First-principles data

LC-ωPBE-D3(BJ)/SMD//B3LYP-D4 gives the aqueous cleavage of the Si-C bond of SiF3-CF3 (a cluster model of a low-k film, as made or after a plasma) by F⁻ (3 further explicit waters, etchant at 1 mol/L, associative path) (remark: this method missed its lab check) a Gibbs energy of the first intermediate relative to the separated reactants (adduct, 25 °C) of -77.6 kJ/mol, a Gibbs energy of the second transition state relative to the separated reactants (Si-O forms, 25 °C) of -63.7 kJ/mol, a Gibbs energy of the second intermediate relative to the separated reactants (adduct, 25 °C) of -91.9 kJ/mol, a Gibbs energy of the third transition state relative to the separated reactants (Si-C breaks and H transfer, 25 °C) of 31.4 kJ/mol and a Gibbs energy of the product complex relative to the separated reactants (25 °C) of -172.9 kJ/mol.

ωB97M-V/C-PCM//B3LYP-D4 gives the aqueous cleavage of the Si-O bond of SiF3-OPO(OH)2 (a cluster model of phosphosilicate glass) by HF with H3O⁺ (3 further explicit waters, etchant at 1 mol/L, its parts already together, associative path) (remark: this method missed its lab check) a Gibbs energy of the first intermediate relative to the separated reactants (adduct, 25 °C) of -17.2 kJ/mol.

ωB97M-V/C-PCM//B3LYP-D4 predicts that rupture of the B-N bond of the B(OH)₂-NHBH₂ cluster model of BN by water, aqueous (associative pathway in pure water, 3 extra explicit H2O) (remark: this method missed its lab check; a structure keeps a stray imaginary mode) has a Gibbs energy of the first intermediate relative to the separated reactants (adduct, 25 °C) of 49.4 kJ/mol.

DLPNO-CCSD(T)/CBS//B3LYP-D4 plus ωB97M-V/SMD solvation predicts that Si-Si bond cleavage in SiHF₂-SiH₃ (a cluster model of silicon) by NH₂O⁻ in aqueous solution (extra explicit waters: 3, etchant: 1 M, mechanism: associative) (remark: this method missed its lab check) has a Gibbs energy of the first intermediate relative to the separated reactants (adduct, 25 °C) of -60.3 kJ/mol, a Gibbs energy of the second intermediate relative to the separated reactants (adduct, 25 °C) of -3.8 kJ/mol, a Gibbs energy of the third intermediate relative to the separated reactants (adduct, 25 °C) of -20.9 kJ/mol, a Gibbs energy of the fourth transition state relative to the separated reactants (Si-Si breaks, 25 °C) of -7.8 kJ/mol, a Gibbs energy of the fourth intermediate relative to the separated reactants (with the bond broken and a new group on the center, 25 °C) of -50.5 kJ/mol and a Gibbs energy of the fifth transition state relative to the separated reactants (H transfer, 25 °C) of -44.9 kJ/mol.

ωB97M-V/C-PCM//B3LYP-D4 predicts that the cleavage of the Ge–O bond by H₃PO₄ in water for the Ge(OH)₂F-OSiH₃ cluster model of oxidized SiGe (extra explicit waters: 3, etchant: 1 M, mechanism: associative) (remark: this method missed its lab check) has a Gibbs energy of the first intermediate relative to the separated reactants (adduct, 25 °C) of -21.3 kJ/mol.

ωB97M-V/SMD//B3LYP-D4 predicts that aqueous-phase Si–N bond breaking by H₃PO₄ in silicon nitride modeled by the Si(NHSiH₃)F₂-NHSiH₃ cluster (extra explicit waters: 3, etchant: 1 M, mechanism: associative) (remark: this method missed its lab check) has a Gibbs energy of the first intermediate relative to the separated reactants (adduct, 25 °C) of 27.8 kJ/mol.

PBE0-D3(BJ)/SMD//B3LYP-D4 gives the aqueous cleavage of the Nb-N bond of NbO(OH)2-NHNbO(OH)2 (a cluster model of the oxidised surface of a nitride of Nb) by H2O2 (keeping its O-O bond) (3 further explicit waters, etchant at 1 mol/L, a path on which the metal first binds the new group) (remark: this method missed its lab check; includes the metal's uptake of water; the metal may hold too few waters; forms with a further bridge, which can be much lower, were left out) a Gibbs energy of the first intermediate relative to the separated reactants (with the bond whole and a new group other than water on the metal, 25 °C) of -51.3 kJ/mol, a Gibbs energy of the second transition state relative to the separated reactants (H transfer, 25 °C) of -45.7 kJ/mol, a Gibbs energy of the second intermediate relative to the separated reactants (with the bond whole and a new group other than water on the metal, 25 °C) of -57.2 kJ/mol and a Gibbs energy of the third transition state relative to the separated reactants (Nb-N breaks and H transfer, 25 °C) of -49.4 kJ/mol.

r²SCAN-D4/SMD//B3LYP-D4 predicts that Si–Si bond cleavage in the SiGe cluster model SiF₃-Si(SiH₃)(GeH₃)₂ by F⁻ in aqueous solution (extra explicit waters: 3, etchant: 1 M, mechanism: associative) (remark: this method missed its lab check) has a Gibbs energy of the first intermediate relative to the separated reactants (adduct, 25 °C) of -26.2 kJ/mol, a Gibbs energy of the second transition state relative to the separated reactants (Si-O forms, 25 °C) of -2.2 kJ/mol, a Gibbs energy of the second intermediate relative to the separated reactants (adduct, 25 °C) of -16.5 kJ/mol, a Gibbs energy of the third transition state relative to the separated reactants (Si-Si breaks and H transfer, 25 °C) of 14.0 kJ/mol, a Gibbs energy of the third intermediate relative to the separated reactants (with the bond broken and a new group on the center, 25 °C) of -6.9 kJ/mol and a Gibbs energy of the product complex relative to the separated reactants (25 °C) of -114.3 kJ/mol.

PBE0-D3(BJ)/SMD//B3LYP-D4 predicts that hydrolytic Si–N scission mediated by aqueous H₃PO₄ in a Si(NH₂)F₂-NH₂ cluster representing silicon nitride (extra explicit waters: 3, etchant: 1 M, mechanism: associative) (remark: this method missed its lab check) has a Gibbs energy of the first intermediate relative to the separated reactants (adduct, 25 °C) of -28.6 kJ/mol.

ωB97M-V/SMD//B3LYP-D4 gives the aqueous cleavage of the Si-N bond of Si(NH2)F2-N(SiH3)2 (a cluster model of silicon nitride) by H3PO4 (3 further explicit waters, etchant at 1 mol/L, associative path) (remark: this method missed its lab check) a Gibbs energy of the first intermediate relative to the separated reactants (adduct, 25 °C) of 23.8 kJ/mol.

r²SCAN-D4/SMD//B3LYP-D4 predicts that reaction of aqueous HF₂⁻ with the SiF₃–AsH₂ cluster (As-doped Si model) breaking the Si–As bond (extra explicit waters: 3, etchant: 1 M, mechanism: associative) (remark: this method missed its lab check) has a Gibbs energy of the first intermediate relative to the separated reactants (adduct, 25 °C) of -13.7 kJ/mol, a Gibbs energy of the second transition state relative to the separated reactants (Si-F forms and H transfer, 25 °C) of 5.4 kJ/mol, a Gibbs energy of the second intermediate relative to the separated reactants (adduct, 25 °C) of -14.0 kJ/mol, a Gibbs energy of the third transition state relative to the separated reactants (Si-As breaks and 2 H transfers, 25 °C) of -12.1 kJ/mol and a Gibbs energy of the product complex relative to the separated reactants (25 °C) of -120.6 kJ/mol.

ωB97M-V/C-PCM//B3LYP-D4 predicts that silicon–hydrogen bond cleavage by the OH⁻ ion in water for silicon modeled as a SiH(SiH₃)F-H cluster (extra explicit waters: 3, etchant: 1 M, mechanism: associative) (remark: this method missed its lab check) has a Gibbs energy of the first intermediate relative to the separated reactants (adduct, 25 °C) of -26.1 kJ/mol, a Gibbs energy of the second intermediate relative to the separated reactants (with the bond broken and a new group on the center, 25 °C) of 12.6 kJ/mol and a Gibbs energy of the product complex relative to the separated reactants (25 °C) of -101.0 kJ/mol.